First-principles data

- clean Mo(110) surface, band of the skeletal bend at Si bonded to three F and Mo (mixed with the Mo-F stretch of F bonded to Mo and Si; the higher in wavenumber of 2 such; one mode per cell) at the reacting site before the step F* + SiF3* → SiF4 (earlier: SiF4 dissociates at its bond to F), 1.1 nm² cell: r2SCAN+rVV10 (remark: not checked against measurements) per-cell infrared absorption intensity for light polarized normal to the surface 36 km/mol
- low-density a-InGaZnO4 (ρ = 5.53 g/cm³), O atom (neighbours Zn at 1.95 Å (which has 3 O), Zn at 1.95 Å (4 O), In at 2.08 Å (5 O); 3.38 Å from the defect) at an O vacancy (charge 0; the missing O was bonded to 1 In, 1 Ga and 2 Zn; nearest metals In at 1.9 Å, Zn at 2.0 Å, Zn at 2.2 Å, Ga at 2.3 Å and Zn at 3.6 Å), 1 eV broadening, energy scale calibrated to ZnO's measured peak: LAK with a full core hole on r2SCAN geometries (remark: such values missed their lab check; a learned potential made the glass) O K-edge XANES onset energy at σ = 0.25 Mb 530.85 eV, center of gravity of the O K-edge absorption from 528 to 548 eV 538.08 eV, location of the 1st of 3 maxima in the O K-edge absorption cross-section 533.3 eV, hν at the 2nd of 3 O K-edge absorption maxima 537.4 eV, O K-edge absorption peak energy (3rd of 3 peaks) 545.9 eV